With PBEsol on r2SCAN+rVV10 geometries, we obtain for a zero-bias junction of w-Al<sub>0.67</sub>Sc<sub>0.33</sub>N(0001) with Ti-terminated TiN(111) on both sides (8 cation planes thick, ordered alloy with zigzag chains of the rarer cation, rock-salt TiN strained to fit the film, abrupt single-domain model, with Hf in place of all the outermost cations at its top interface) (remark: not checked against measurements; the electrode is strained by up to 5.6%; such voltages were far off in lab checks, mostly with the wrong sign) a (φ<sub>n</sub>^top − φ<sub>n</sub>^bottom)/e at zero displacement field of -0.30 V.